Computed values

formula	space group	system	method	remark	result	observed
CsRb2MgBr5	Immm	-	DFT (r2SCAN)	-	theoretical smallest direct gap 4.509 eV	-
Cr2Pd9Sb	P4/mmm	C_i^× defect, 24-atom supercell, elemental reference states	hybrid DFT (HSE06)	doubtful: it includes the strain energy of another functional's geometry	formation energy 1.27 eV	-
hexagonal WO3	P6_3/mcm	S_O defect (next to 1 W), substitution level 1/18	hybrid DFT (HSE06)	-	theoretical widest gap near the Fermi level 2.046 eV; theoretical gap between filled and empty levels 2.046 eV	WO3 (P21/c): band gap 2.6 eV (n-type)
RbAuC2	P4/mmm	(110) surface, 15.8 Å film	hybrid DFT (HSE06)	-	theoretical band gap 2.97 eV	-
Sc3Al3N2O6	C2/m	Vac_Sc^× defect (6-fold site), 28-atom supercell, elemental reference states	DFT-PBEsol	-	formation energy 10.08 eV	-
VCo5Zn2	I4/mmm	Va_Co^× defect (next to 6 Co, 2 V and 4 Zn), supercell size: 32 atoms	DFT-PBEsol	-	density of states within about 0.4 eV of the Fermi level 1.167 states/eV per atom; spin polarisation near the Fermi level -7.77 %; net spin moment of the cell 3.144 μB; largest spin moment on one atom 0.373 μB	-
V3CoGaSe8	R3m	As substituting for Se (next to 1 Ga and 3 V), 1 in 16	DFT-PBEsol	-	lattice constant a 7.032 Å; lattice constant c 17.20 Å; mean distance from the doped site to its 4 nearest neighbours 2.519 Å; change in volume per atom 0.211 %	-
Ti2Mn2IrCoGe2	P-4m2	-	r²SCAN+rVV10	-	density of states within about 0.4 eV of the Fermi level 0.213 states/eV per atom	-
V5Mo4	I4/mmm	N_i^× defect, 27-atom simulation cell, Mo-rich chemical potentials	PET-OMat-S (machine-learned potential)	-	formation energy -1.85 eV	-
ilmenite CdTiO3	R-3	-	DFT-PBEsol	-	onset of strong absorption (10 per μm) 3.384 eV; reflectance at 589 nm 20.07 %; refractive index at 589 nm 2.623; extinction coefficient at 589 nm 0.000; refractive index at 193 nm 2.242; extinction coefficient at 193 nm 1.344	-
VSn2PtS7Te	Cm	-	DFT (r2SCAN)	-	mean distance from Sn to its 6 nearest neighbours 2.642 Å; mean distance from V to its 6 nearest neighbours 2.485 Å	-
Ti2NbSn	P4/mmm	Vac_Nb^× defect, 32-atom supercell, elemental reference states	hybrid DFT (HSE06)	doubtful: it includes the strain energy of another functional's geometry	formation energy 2.00 eV	-